Task: estimate the TM result for NbRbSe4Tl2 (space group No. 121) (remark: doubtful).
Answer: CBM effective mass 0.99 m_e

Q: What does vdW-DF3-opt2 give for AlGa3O4F4 (space group P3m1)?
A: The CBM effective mass is 0.32 m_e.

Task: estimate the rVV10 result for HfSSe5Zr2 (space group No. 156).
Answer: CBM effective mass 0.48 m_e

Task: estimate the r²SCAN result for AlNaS2 (space group No. 119) (remark: doubtful).
Answer: CBM effective mass 0.29 m_e

Q: What does SOGGA11 give for AlGaIn4N6 (space group No. 6)?
A: The CBM effective mass is 0.07 m_e.

Task: estimate the HISS result for AgAlTe4Zn2 (space group No. 121).
Answer: CBM effective mass 0.14 m_e

Q: What does HSE06+D3(BJ) give for GeHg3S4 (space group No. 1)?
A: The CBM effective mass is 0.45 m_e.

Q: What does GGA-PBEsol give for Ag2SeI4 (space group I4/m)?
A: The CBM effective mass is 0.48 m_e.

Q: What does GGA-PBEsol give for FInO3Sr2 (space group No. 129)?
A: The CBM effective mass is 0.35 m_e.

Task: estimate the N12 result for BiFFr2H5Rb (space group No. 107).
Answer: CBM effective mass 0.51 m_e

Q: What does rVV10 give for CdS2Sn (space group No. 186)?
A: The CBM effective mass is 0.33 m_e.

Task: estimate the v2-sregTM result for half-Heusler GeIrNb.
Answer: CBM effective mass 0.25 m_e